Simulation summary

compound & space group & theory & calculated smallest direct gap [eV] \\
\hline
K$_{2}$Hg$_{3}$Ge$_{2}$Se$_{8}$ & C2 & HSE06@PBE & 2.152 \\